DFT results

rVV10 predicts that SbAs3O4F4 in P1 has a mean separation ⟨d⟩ between antimony and its 3 closest neighbors of 2.024 Å.